{"compound": "AgTbTe₂", "space_group": "#113", "method": "r²SCAN+rVV10 and r²SCAN", "C11 [GPa]": 69.8, "C12 [GPa]": 33.6, "C13 [GPa]": 38.7, "C33 [GPa]": 64.5, "C44 [GPa]": 27.5, "C66 [GPa]": 39.2}